Computed values

r2SCAN+rVV10 gives the SnCd₁₁Hg₆Se₆S₁₂(011) surface (P1) a surface formation energy of 0.35 J/m^2.
r2SCAN+rVV10 gives Si₅C₅H₂ (P3m1) a formation energy of -0.27 eV per atom.
r2SCAN predicts that monoclinic CoSb2 (P21/c) has a volume per atom of 20.1 Å³ per atom.
r2SCAN+rVV10 predicts that SnPbBaTeSe₂ (P3m1) has a shallow-acceptor binding energy (hydrogenic effective-mass model) of 0.6 meV, an effective Bohr radius of a hydrogenic acceptor of 127.4 Å, a hydrogenic donor ionization energy ED of 0.4 meV, an aB* of a hydrogen-like donor of 173.0 Å and a total (electronic + ionic) dielectric constant ε0 for screening of a point charge of 105.6.
PBEsol predicts that CdSnF4 (Pnna) has a formation energy of -2.18 eV per atom.
r2SCAN predicts that barium zinc oxide (BaZnO₂) (P3₁21) (face: (0 1 2)) has a (012) surface energy (lowest-energy termination) of 0.84 J/m^2.
r2SCAN+rVV10 gives Sc5N7 (P4/mmm) a formation energy of -1.78 eV per atom.
r2SCAN predicts that Nb₇Ba₂O₆N₄ (I4/mmm) has a bulk elastic modulus of 183 GPa.
r2SCAN+rVV10 predicts that CuCsTe (P2₁3) has a net magnetization of 0.00 μB per atom.
HSE06 predicts that gallium mononitride (GaN) (R3̄) has a formation energy of -0.35 eV per atom. In the lab, GaN (P63mc) shows a formation enthalpy of -160 kJ/mol.
r2SCAN gives CoOsO4 (C2/m) a ρ_calc of 9.13 g cm⁻³ and an atomization energy per atom of 5.22 eV per atom.
r2SCAN gives Ir₂ZrHfSb₂ (P4̄m2) a net magnetization of 0.00 μB per atom.
r2SCAN predicts that the (112) surface of Ni2TiSn (P4/mmm) (no spin) has a surface formation energy of 1.37 J/m^2.
r2SCAN+rVV10 predicts that wurtz-stannite MgCu₂SiSe₄ has a net magnetization of 0.00 μB per atom.
r2SCAN+rVV10 gives NdBCSe (Cmce) (remark: 4f moments left out) a net magnetization of 0.00 μB per atom.
HSEsol predicts that Ga₃ZnLiAs₄ (P4̄2m) has a calculated min. direct gap of 1.12 eV, a calculated band gap in the presence of spin-orbit coupling of 1.03 eV, a ρ_calc of 5.23 g cm⁻³ and an energy above the lowest-energy combination of other phases of 56 meV atom⁻¹.
r2SCAN gives the (11-1) surface of LiSr15(O2)16 (Cm) a surface formation energy of 0.57 J/m^2.
r2SCAN+rVV10 predicts that antifluorite Rb2O (Fm-3m) has a G-modulus of 12 GPa and a modulus of elasticity in tension of 31 GPa.
r2SCAN gives HfSn6O8 (R-3) a bulk elastic modulus of 35 GPa.
r2SCAN gives Zr₂InCS₂ (P3̄m1) a formation energy of -1.22 eV per atom.
r2SCAN+U predicts that Cr₇Al₇TlGeSb₈O₄₈ (C2) has a volume per atom of 10.2 Å³ per atom.
r2SCAN gives Na2GaIO6 (P21/c) a net magnetization of 0.00 μB per atom.
r2SCAN gives the Cr₂V(116) surface (I4/mmm) a surface formation energy of 2.87 J/m^2.
r2SCAN+U predicts that FeTeO₃ (Pnma) has a bulk elastic modulus of 77 GPa.
r2SCAN+rVV10 predicts that the (0001) surface of Zn2NiRe2TeO14 (P-31c) has a semilocal ionisation potential IP = E_vac − EV of 9.31 eV and an electron affinity Eea calculated with a semilocal XC functional of 7.62 eV.
r2SCAN+U gives NiGeO₆H₆ (P1̄) (remark: the magnetic order is undecided) a maximum local magnetic moment of 1.73 Bohr magnetons, a magnetic polarization J of 0.00 T and an E(lowest non-FM order) − E(FM) of 0.0 meV per magnetic atom.
PBEsol gives Sc₃GeSi₄ (P6̄) a net magnetization of 0.00 μB per atom.
RPBE gives the Pd₃AsS₅(001) surface (P2₁2₁2₁) (remark: relaxed again to a c axis 27% longer than its try's) an Ead of H using RPBE of -0.25 eV.
r2SCAN gives Cu₁₃Ge₂ (P1̄) a G-modulus of 46 GPa and a modulus of elasticity in tension of 124 GPa.
r2SCAN gives the PtNi₅Mg₃(112̄0) surface (R3̄m) a surface formation energy of 1.82 J/m^2.
r2SCAN gives Mg₈Ca₃BaN₈ (P3̄m1) a volume per atom of 13.8 Å³ per atom.
rev-vdW-DF2 predicts that PdSiSe₃ (P42₁2) has a calculated band gap of 0.58 eV.